Simulation summary

[HSEsol] Ir2RhAl8, (001) film, about 11 Å thick (on the ordered crystal's own axes), with Ti for the outermost Al: calculated electronic band gap = 0.00 eV
[HSE] GePtSi₂Zr₂ (space group Pmn2₁), (100) face, 4.0-Å-thick slab: calculated electronic band gap = 0.00 eV
[v2-sregTM] Nb2Te3 (space group C2/m), (100) surface, 18.6 Å film: calculated electronic band gap = 0.00 eV
[HISS] ordered Sn₂CdTe₁.₅S₁.₅ (space group Amm2): calculated electronic band gap = 0.00 eV